Formula, Space group, Case, Functional, Remark, Result
low quartz (SiO2), -, "copper substitutional on silicon (Cu_{Si}), charge -1, spin 1, about C2 symmetry, nucleus: Si with 4 O at 1.58 to 1.63 Å, 3.14 Å from the atom with the most spin, mean of 2 alike", r2SCAN on HSE06 geometries, -, net spin within the atom's Voronoi cell 0.006 electrons
cubic AlPd, P213, -, RPBE, not checked against measurements, "Schottky formation energy per f.u. (isolated vacancies) 3.06 eV; exchange antisite (AB + BA) formation energy, defects far apart 2.87 eV; palladium vacancy-interstitial pair formation energy, defects far apart 4.58 eV; aluminum vacancy-interstitial pair formation energy, defects far apart 4.99 eV"